First-principles data

| compound | space group | case | theory | remark | substitution energy E_sub [eV] |
|---|---|---|---|---|---|
| hexagonal Zr₃Ta₂Ge₃ | P6₃/mcm | Mn substituting for Zr (Mn_Zr), 1 in 12 | DFT (PBEsol) | - | 2.04 |
| orthorhombic cadmium diphosphide | - | B substituting for P (B_P) (site 2 of 2), 1 in 16 | PET-OMat-S (machine-learned potential) | - | 1.39 |
| trigonal BaHfV₂O₈ | P3̄m1 | Nb substituting for vanadium (Nb_V), 1 in 6 | MS0 | doubtful: it includes the strain energy of another functional's geometry | -0.84 |
| trigonal LiGaPb₂O₆ | P3̄1m | vanadium substituting for Pb, 1 in 6 | DFT (LDA) | doubtful: it includes the strain energy of another functional's geometry | -4.57 |
| Ca3Ni2Sn4 | C2/m | Ga substituting for Sn (9-fold site), 1 in 16 | r²SCAN+rVV10 | - | 0.00 |
| trigonal PdAuNiSn₂ | P3m1 | Pb substituting for Sn (Pb_Sn) (next to 3 Ni and 3 Pd), 1 in 12 | rMS-RPBEl | doubtful: it includes the strain energy of another functional's geometry | 0.90 |
| hexagonal YV₆Sn₆ | P6/mmm | Bi substituting for Sn (Bi_Sn) (6-fold site), 1 in 18 | optB86b-vdW | doubtful: it includes the strain energy of another functional's geometry | 0.77 |
| Ta5Mo4 | P-3m1 | V substituting for Ta (site 3 of 3), 1 in 20 | hybrid DFT (HSE06) | doubtful: it includes the strain energy of another functional's geometry | 0.23 |
| orthorhombic HfRhAs | Pnma | Ga substituting for As (Ga_As), 1 in 8 | PET-OMat-S (machine-learned potential) | - | 0.35 |
| CsCl-type PdIn | - | Mn substituting for In (Mn_In), 1 in 16 | DFT (PBEsol) | doubtful | 0.74 |
| FeCoPd6 | P4/mmm | Ni substituting for Co, 1 in 4 | PET-OMat-S (machine-learned potential) | - | -0.13 |
| Ba2ZrRhO6 | Fm-3m | Nb substituting for Zr, 1 in 4 | MACE-MPA-0 (machine-learned potential) | - | 0.90 |
| 2H-SiC | P63mc | Zn substituting for Si, 1 in 18 | DFT (PBEsol) | - | 4.38 |
| tetragonal Ca₂Ag | I4/mmm | Li substituting for Ag (Li_Ag), 1 in 9 | r²SCAN+SOC | - | 0.63 |
| tetragonal CdSiSb₂ | I4̄2d | Ga substituting for Si (Ga_Si), 1 in 8 | r²SCAN+D3(BJ)-ATM | doubtful | -0.36 |
| cubic Pd₂NiZn | Fm3̄m | Au substituting for Pd (Au_Pd), 1 in 16 | DFT (PBEsol) | - | 0.25 |
| rhombohedral CaCu₃Se₃ | R3̄ | Pb substituting for Ca (Pb_Ca), 1 in 4 | r²SCAN+rVV10 | doubtful: it includes the strain energy of another functional's geometry | 3.47 |
| LiCa2NSe | P4/mmm | C substituting for N, 1 in 8 | r²SCAN+rVV10 | doubtful: it includes the strain energy of another functional's geometry | 4.10 |
| monoclinic In₆Ga₂As₅Sb₃ | Pm | Ge substituting for Sb (Ge_Sb) (next to 1 Ga and 3 In), 1 in 6 | DFT (r2SCAN) | - | 0.75 |
| enargite-type copper selenophosphate | - | Co substituting for Cu (Co_Cu) (site 2 of 2), 1 in 12 | r²SCAN+rVV10 | doubtful: it includes the strain energy of another functional's geometry | 0.42 |
| trigonal Hf₄S₄Se₃Te | P3m1 | Cl substituting for S (Cl_S) (site 1 of 4), 1 in 12 | HSE06+D3(BJ) | - | 0.39 |
| hexagonal Ti₄GaSiC₂ | P6̄m2 | Hg substituting for Ga (Hg_Ga), 1 in 4 | revTPSS | doubtful: it includes the strain energy of another functional's geometry | 0.86 |
| orthorhombic Fe₂Co₅Ge | Pbam | Si substituting for Ge (Si_Ge), 1 in 4 | DFT (r2SCAN) | - | -0.88 |
| orthorhombic K₂BC₃N₃ | Fdd2 | Ge substituting for N (Ge_N) (5-fold site), 1 in 12 | optB88-vdW | doubtful: it includes the strain energy of another functional's geometry | 3.77 |
| La9In3O2 | P-3m1 | Ge substituting for In (site 2 of 2), 1 in 6 | r²SCAN+SOC | doubtful: it includes the strain energy of another functional's geometry | 0.12 |
| tetragonal VNi₂Zn | P4/mmm | Al substituting for Zn (Al_Zn), 1 in 8 | PET-OMat-S (machine-learned potential) | - | -0.71 |
| L12 TaCo₃ | Pm3̄m | Pb substituting for Ta (Pb_Ta), 1 in 8 | SCAN+rVV10 | doubtful: it includes the strain energy of another functional's geometry | 3.44 |
| D022 vanadium trialuminide | I4/mmm | Zn substituting for Al (Zn_Al) (site 2 of 2), 1 in 27 | DFT (LDA) | doubtful: it includes the strain energy of another functional's geometry | 0.31 |
| monoclinic CaAu₈Al₄ | C2/m | Si substituting for Al (Si_Al), 1 in 8 | DFT (r2SCAN) | - | 1.30 |
| hexagonal ordered Ta₀.₅Nb₀.₅C | P6̄m2 | Si substituting for C (Si_C) (next to 3 Nb and 2 Ta), 1 in 16 | DFT (LDA) | doubtful: it includes the strain energy of another functional's geometry | 3.21 |
| cubic SnPtGe | F4̄3m | Bi substituting for Ge (Bi_Ge), 1 in 8 | SCAN+rVV10 | doubtful: it includes the strain energy of another functional's geometry | 1.16 |
| tetragonal Pt₃Al | P4/mbm | Hf substituting for Al (Hf_Al), 1 in 8 | BLYP | doubtful: it includes the strain energy of another functional's geometry | -0.57 |